vdW-DF3-opt1 gives Hf2Cr3Mn (space group R-3m) (+3.6% uniaxial strain along [11-20]) a density of states within about 0.2 eV of the Fermi level of 0.706 states/eV per atom, an energy relative to the unstrained cell of 11.22 meV/atom and a uniaxial stress, positive in tension of 7.023 GPa.
r²SCAN gives AgW3 (space group No. 71) a density of states within about 0.2 eV of the Fermi level of 0.621 states/eV per atom, a mean Fermi velocity of 4.272 10⁵ m/s, a Drude plasma energy (mean over directions) of 4.721 eV and a resistivity times mean free path, ρλ (mean over directions) of 10.95 10⁻¹⁶ Ω m².